Q: What does r²SCAN+U give for YbFe2O4 (space group #12)?
A: The local magnetic moment on Yb is 0.75 μ_B.

Q: What does r2SCAN meta-GGA give for ThAgSn (space group #194)?
A: The electric field gradient Vzz at Th is -11.3 ×10²¹ V/m², the (Vxx − Vyy)/Vzz at the Th site is 0.00, the magnitude of the Th quadrupole coupling constant is 851 MHz, the highest ν_NQR(Th) is 255 MHz, the electric field gradient Vzz at Ag is 7.48 ×10²¹ V/m² and the (Vxx − Vyy)/Vzz at the Ag site is 0.00.

Q: What does r2SCAN meta-GGA give for Hf6PdGe2 (space group P-62m)?
A: The E_form is -0.56 eV per atom.

Q: What does r2SCAN meta-GGA give for LiScGe (space group #189)?
A: The Li–Ge nearest-neighbor distance is 2.56 Å and the Sc–Ge nearest-neighbor distance is 2.84 Å.